Computed values

| formula | system | functional | remark | result |
|---|---|---|---|---|
| amorphous InGaZnO4 of low density (5.24 g/cm³) | O atom (bonded to 1 In and 2 Ga; 2.88 Å from the defect) at an O vacancy holding one H (charge -1; as H on metal; the missing O was bonded to 2 In and 1 Ga; nearest metals Ga at 1.8 Å, In at 2.2 Å, In at 2.5 Å, Ga at 3.2 Å and In at 3.5 Å) | r2SCAN | such values missed their lab check; a learned potential made the glass; metals trap two of the electrons, and in HSE06 such forms are almost never as stable as charge +1; includes a lasting rearrangement of the glass | quadrupole coupling C_Q of ¹⁷O 5.12 MHz; field-gradient asymmetry η 0.18 |
| amorphous In-Zn oxide (In:Zn = 1:2) | O atom (bonded to 1 In and 3 Zn; 2.84 Å from the defect) at an O vacancy (charge 0; the missing O was bonded to 1 In and 3 Zn; nearest metals In at 1.9 Å, Zn at 2.0 Å, Zn at 2.5 Å, Zn at 2.6 Å and Zn at 3.3 Å) | r2SCAN | such values missed their lab check; a learned potential made the glass; the structure isn't a minimum in HSE06; includes a lasting rearrangement of the glass | quadrupole coupling C_Q of ¹⁷O 1.27 MHz; field-gradient asymmetry η 0.69 |
| a-InGaZnO (In:Ga:Zn = 3:1:1) | O atom (bonded to 3 In; 3.22 Å from the defect) at an O vacancy holding one H (charge -1; as H on metal; the missing O was bonded to 2 In and 1 Ga; nearest metals Ga at 1.9 Å, In at 2.2 Å, In at 2.5 Å, In at 3.5 Å and In at 3.7 Å) | LAK on r2SCAN geometries | such values missed their lab check; a learned potential made the glass; it may ionize in a larger cell; metals trap two of the electrons, and in HSE06 such forms are almost never as stable as charge +1 | quadrupole coupling C_Q of ¹⁷O 3.91 MHz |
| a-InGaZnO (In:Ga:Zn = 1:3:2) | O atom (bonded to 3 Ga; 2.71 Å from the defect) at an O vacancy holding one H (charge +1; as H on metal; the missing O was bonded to 3 Ga; nearest metals Ga at 1.7 Å, Ga at 1.9 Å, Ga at 2.0 Å, Zn at 3.5 Å and Zn at 3.5 Å) | LAK on r2SCAN geometries | such values missed their lab check; a learned potential made the glass | quadrupole coupling C_Q of ¹⁷O 5.86 MHz |
| amorphous In-Ga-Zn oxide (In:Ga:Zn = 1:2:1) | O atom (bonded to 2 Ga and 1 Zn at 1.91 to 1.92 Å), defect-free, quenched sample 1 | r2SCAN | such values missed their lab check; a learned potential made the glass | quadrupole coupling C_Q of ¹⁷O 3.01 MHz; field-gradient asymmetry η 0.50 |
| amorphous Ga₂O₃ (a-Ga₂O₃) | O atom (bonded to 3 Ga; 3.31 Å from the defect) at interstitial H (charge +1; as a hydroxyl; nearest metals Ga at 2.3 Å, Ga at 2.4 Å, Ga at 2.5 Å, Ga at 2.7 Å and Ga at 3.1 Å) | r2SCAN | such values missed their lab check; a learned potential made the glass | quadrupole coupling C_Q of ¹⁷O 5.62 MHz; field-gradient asymmetry η 0.63 |
| amorphous In-Ga-Zn oxide (In:Ga:Zn = 2:1:1) | O atom (bonded to 1 Ga and 2 Zn; 3.63 Å from the defect) at interstitial H (charge -1; as H on metal; nearest metals Ga at 1.7 Å, Ga at 1.7 Å, Ga at 2.8 Å, Ga at 3.1 Å and Zn at 3.3 Å) | r2SCAN | such values missed their lab check; a learned potential made the glass; usually not the lowest form at this charge | quadrupole coupling C_Q of ¹⁷O 5.55 MHz; field-gradient asymmetry η 0.52 |
| amorphous In-Ga-Zn oxide (In:Ga:Zn = 2:2:1) | O atom (bonded to 3 Ga at 1.89 to 1.94 Å), defect-free, quenched sample 4 | r2SCAN with semicore states | such values missed their lab check; a learned potential made the glass | quadrupole coupling C_Q of ¹⁷O 5.50 MHz |
| a-In-Zn-O (cation ratio In:Zn = 1:1) | O atom (bonded to 1 In and 3 Zn at 1.92 to 2.11 Å), non-defective cell, melt-quench realization 3 | LAK on r2SCAN geometries | such values missed their lab check; a learned potential made the glass | quadrupole coupling C_Q of ¹⁷O 1.66 MHz |
| amorphous In-Ga-Zn oxide (In:Ga:Zn = 1:1:2) | O atom (bonded to 1 In, 1 Ga and 2 Zn; 3.16 Å from the defect) at an O vacancy holding one H (charge +1; as H on metal; the missing O was bonded to 1 In, 1 Ga and 2 Zn; nearest metals Zn at 1.9 Å, Zn at 1.9 Å, In at 2.3 Å, Ga at 2.9 Å and Ga at 3.6 Å) | LAK on r2SCAN geometries | such values missed their lab check; a learned potential made the glass | quadrupole coupling C_Q of ¹⁷O 3.70 MHz |
| amorphous In-Ga-Zn oxide (In:Ga:Zn = 5:1:6) | O atom (bonded to 2 In and 1 Ga; 3.88 Å from the defect) at an O vacancy (charge 0; the missing O was bonded to 1 In, 1 Ga and 1 Zn; nearest metals Ga at 1.5 Å, Zn at 1.7 Å, In at 2.4 Å, Zn at 3.2 Å and In at 3.7 Å) | LAK on r2SCAN geometries | such values missed their lab check; a learned potential made the glass | quadrupole coupling C_Q of ¹⁷O 4.46 MHz |
| amorphous In-Ga-Zn oxide (In:Ga:Zn = 3:1:2) | O atom (bonded to 1 In and 3 Zn; 3.48 Å from the defect) at an O vacancy holding one H (charge -1; as H on metal; the missing O was bonded to 3 In and 1 Zn; nearest metals In at 1.7 Å, In at 2.1 Å, In at 2.5 Å, In at 2.7 Å and Zn at 3.7 Å) | r2SCAN | such values missed their lab check; a learned potential made the glass; it may ionize in a larger cell; metals trap two of the electrons, and in HSE06 such forms are almost never as stable as charge +1 | quadrupole coupling C_Q of ¹⁷O 2.44 MHz; field-gradient asymmetry η 0.18 |